First-principles data

formula; space group; system; functional; result; lab value
iron (Fe); R-3m; (0001) slab, 7.7 Å film; AM05; calculated band gap 0.00 eV; bulk Fe (Im-3m): band gap 0 eV (a metal, no gap)
C15 Pt2Ce; -; Ni at the Pt position, 1 in 16; r2SCAN meta-GGA; "N(E) within ~0.4 eV of E_F 0.934 states/eV per atom; spin polarization around the Fermi energy 46.98 %; total magnetization of the cell 7.94 Bohr magnetons; maximum site-projected spin moment 0.981 Bohr magnetons"; -